formula  functional  remark  result  measured
Ge/AlAs interface, strained to AlAs (110)  HSE06 with spin–orbit coupling  this method failed a lab check: barrier for electrons  barrier height for electrons going from Ge to AlAs 0.0476 eV  the interface of Ge with AlAs: conduction band offset 0.55 eV (AlAs's edge is the higher, 300 K)
R3̄m Ba₃V₂O₈(011̄2)/F4̄3m GaAs(110) junction  r2SCAN+rVV10 with HSE06 band edges  -  barrier height for holes going from Ba₃V₂O₈ to GaAs -3.70 eV; barrier height for electrons going from GaAs to Ba₃V₂O₈ 0.341 eV  -